DFT results

Formula; Space group; Functional; Remark; Result; measured
Li₄FeSbO₆; C2; r2SCAN+U; -; "average Bader volume of Li 3.0 Å3; average Bader volume of Fe 7.5 Å3; average Bader volume of Sb 8.7 Å3; average Bader volume of O 13.9 Å3"; -
CsBiCuCl6; C2; r2SCAN+U+rVV10; -; magnetization 0.039 T; -
Ra3Y4O9; R32; r2SCAN meta-GGA; -; V/N 17.5 Å³ per atom; -
Ni₂AuZn₈; C2/m; r2SCAN meta-GGA; -; "interband contribution to ε2 at 0.5 eV 65; interband contribution to ε2 at 0.75 eV 48; interband contribution to ε2 at 1 eV 31; interband contribution to ε2 at 1.25 eV 22; interband contribution to ε2 at 1.5 eV 22; interband contribution to ε2 at 2 eV 23"; -
C₈H₈BiCl₃N₄; P1̄; r2SCAN+rVV10; -; electron effective mass m* 6.70 m_0; -
CsTl₂MoCl₆; P2₁/c; r2SCAN+U+rVV10; -; V/N 30.6 Å³ per atom; -
TmFe₄Al₈; I4/mmm; r2SCAN meta-GGA; -; formation energy from the elements -0.38 eV atom⁻¹; -
BaLaSb₂Se₆; P2₁/c; r2SCAN+rVV10; -; "5p-projected electron count per Ba site in the occupied bands 6.0; normalized first moment of the occupied Ba 5p projected density of states about the VBM -13.24 eV; 5d-projected electron count per La site in the occupied bands 1.8; 4f-projected electron count per La site in the occupied bands 0.2; normalized first moment of the occupied La 4f projected density of states about the VBM -1.86 eV; 5s-projected electron count per Sb site in the occupied bands 1.9"; -
Rb₃K₃CdBr₈; R3̄m; r2SCAN+rVV10; -; energy separation ΔE to the next valence band 0.00 eV; -
ZrNiSiP; P4/nmm; r2SCAN meta-GGA; -; "spectral width of the hyperbolic regime 0.00 eV; mean ε2 over 800–2500 nm (interband only, no Drude term) 34"; -
NbV₂B; Cmcm; r2SCAN meta-GGA; -; "mean atoms-in-molecules (AIM) charge on Nb 0.59 e; mean atoms-in-molecules (AIM) charge on V 0.56 e; mean atoms-in-molecules (AIM) charge on B -1.71 e"; -
Ca2Cu4GeSb3; P-4m2; r2SCAN meta-GGA; -; "mean atoms-in-molecules (AIM) charge on Ca 1.44 e; mean atoms-in-molecules (AIM) charge on Cu -0.16 e; mean atoms-in-molecules (AIM) charge on Ge -0.31 e; mean atoms-in-molecules (AIM) charge on Sb -0.64 e"; -
CaAg₈Zn₂; C2/m; r2SCAN meta-GGA; -; "reflectance at a wavelength of 450 nm 76 %; reflectance at a wavelength of 550 nm 77 %; reflectance at a wavelength of 633 nm 76 %; reflectance at a wavelength of 650 nm 76 %"; -
Li3Ga2; R-3m; r2SCAN meta-GGA; -; bulk modulus 42 GPa; -
ZrTe; P-6m2; r2SCAN meta-GGA; metallic, and in good metals electrons carry most of the heat; "Pugh ratio (K/G) 1.70; longitudinal acoustic velocity 4.88 km s⁻¹; transverse sound velocity 2.80 km s⁻¹; average sound speed v_avg 3.11 km s⁻¹; θD 320 K; minimum lattice thermal conductivity 0.70 W/mK"; -
Ca₂Pd₂Cu; Immm; r2SCAN meta-GGA; -; "C44 20.5 GPa; C55 20.6 GPa; C66 45.2 GPa"; -
Sc₈PtCu₂; C2/m; r2SCAN meta-GGA; -; C46 -2.0 GPa; -
V12CrAl3; Pmmm; r2SCAN meta-GGA; -; formation energy from the elements -0.13 eV atom⁻¹; -
C₉H₁₀HoNO₉; P1̄; r2SCAN+rVV10; -; "Pugh ratio (K/G) 1.62; longitudinal acoustic velocity 3.96 km s⁻¹; transverse sound velocity 2.30 km s⁻¹; average sound speed v_avg 2.55 km s⁻¹; θD 356 K; minimum lattice thermal conductivity 1.0 W/mK"; -
Sr3AlV2O9; P-3m1; r2SCAN+U; -; "NN V–O separation 1.87 Å; NN Al–O separation 1.91 Å; NN Sr–O separation 2.69 Å"; -
cubic perovskite KTO; -; r2SCAN meta-GGA; -; electron effective mass m* 0.46 m_0; electron mass 0.8 m_e (perovskite, density-of-states, Seebeck coefficient)
γ′-WCo₃; -; r2SCAN meta-GGA; -; "reflectance at a wavelength of 450 nm 67 %; reflectance at a wavelength of 550 nm 68 %; reflectance at a wavelength of 633 nm 70 %; reflectance at a wavelength of 650 nm 69 %"; -
Cs₄PoO₅; I4; r2SCAN meta-GGA; -; "average Bader volume of Cs 35.4 Å3; average Bader volume of Po 15.6 Å3; average Bader volume of O 18.0 Å3"; -
NaLuSe2; R-3m; r2SCAN+rVV10; -; "5d-projected electron count per Lu site in the occupied bands 1.9; 4f-projected electron count per Lu site in the occupied bands 14; normalized first moment of the occupied Lu 4f projected density of states about the VBM -4.21 eV; 4p-projected electron count per Se site in the occupied bands 4.9; normalized first moment of the occupied Se 4p projected density of states about the VBM -1.93 eV"; -